Computed values

crystal, symmetry, theory, remark, bulk over shear modulus, longitudinal sound speed [km/s], transverse sound speed [km/s], mean sound speed [km/s], Debye temperature [K], minimum lattice thermal conductivity [W/(m K)]
triclinic C6H2O2N2Cl2, No. 2, r2SCAN+rVV10, -, 1.97, 3.47, 1.91, 2.13, 270, 0.74
hexagonal Al1 Ni3 Ta2, No. 194, r2SCAN, "metallic, and in good metals electrons carry most of the heat", 2.08, 5.42, 2.93, 3.27, 412, 1.1
orthorhombic Co1 Rh1 Ru1 V1, No. 47, r2SCAN, "metallic, and in good metals electrons carry most of the heat", 1.95, 6.41, 3.54, 3.94, 503, 1.4
rhombohedral F6 Mn1 Sr1, No. 166, r2SCAN+U, -, 2.41, 4.96, 2.56, 2.87, 369, 1.0
tetragonal Mg6 Mn1 O8 V1, No. 123, r2SCAN+U, -, 1.42, 8.94, 5.39, 5.96, 834, 2.4
rhombohedral Ge1 La2 Pd6, No. 166, r2SCAN, "metallic, and in good metals electrons carry most of the heat", 3.38, 4.20, 1.94, 2.18, 243, 0.63
tetragonal Cr4 Fe1 Nb5, No. 123, r2SCAN, "metallic, and in good metals electrons carry most of the heat", 2.97, 5.68, 2.74, 3.08, 373, 1.0
tetragonal Al3 Co4 Hf1, No. 123, r2SCAN, "metallic, and in good metals electrons carry most of the heat", 1.48, 6.24, 3.72, 4.12, 527, 1.4
tetragonal Bi1 Cu2 Pd9, No. 123, r2SCAN, "metallic, and in good metals electrons carry most of the heat", 4.30, 4.27, 1.80, 2.03, 245, 0.71
orthorhombic ordered Mg2Ga0.5Al0.5, No. 38, r2SCAN, "metallic, and in good metals electrons carry most of the heat", 1.89, 5.60, 3.12, 3.47, 381, 0.90
orthorhombic Ba1 Tb2 Te4, No. 62, r2SCAN+rVV10, -, 1.96, 3.39, 1.87, 2.08, 189, 0.37
monoclinic Ag2 Ge1 Hg1 S2 Se2, No. 5, r2SCAN+rVV10, -, 3.16, 3.07, 1.45, 1.63, 168, 0.40
CrVSe3, P21/m, r2SCAN, -, 1.56, 4.44, 2.61, 2.90, 316, 0.72
Sr4Ag3Ge, Pmm2, r2SCAN, "metallic, and in good metals electrons carry most of the heat", 2.01, 3.27, 1.79, 1.99, 188, 0.38
Rb2PtAs2, Cmcm, r2SCAN+rVV10, -, 2.00, 2.66, 1.46, 1.62, 156, 0.32
cubic Ca3 Co4 Ga4, No. 217, r2SCAN, "metallic, and in good metals electrons carry most of the heat", 1.85, 4.95, 2.78, 3.09, 350, 0.84
tetragonal Al1 La2 N1 Sr1, No. 123, r2SCAN+rVV10, "metallic, and in good metals electrons carry most of the heat", 1.51, 4.80, 2.85, 3.15, 313, 0.65
tetragonal I4 S1 Tl6, No. 128, r2SCAN+rVV10, -, 1.48, 2.02, 1.20, 1.33, 120, 0.22
hexagonal B2 Ca1 La1 Ni6 Pt2, No. 191, r2SCAN, "metallic, and in good metals electrons carry most of the heat", 2.32, 5.19, 2.72, 3.04, 380, 1.0
monoclinic C3H3AgN2O3S, No. 14, r2SCAN+rVV10, -, 3.17, 4.00, 1.88, 2.12, 288, 0.90
Pd4Pt2In, C2/m, r2SCAN, "metallic, and in good metals electrons carry most of the heat", 3.38, 4.37, 2.01, 2.27, 270, 0.75
rhombohedral Au1 S2 V1, No. 166, r2SCAN, -, 2.47, 4.14, 2.12, 2.38, 266, 0.66
monoclinic Ge1 S3 Sn1, No. 14, r2SCAN+rVV10, -, 1.23, 3.20, 2.00, 2.20, 225, 0.47
monoclinic B3 Li1 S6 Sr1, No. 9, r2SCAN, -, 2.35, 4.21, 2.19, 2.46, 264, 0.63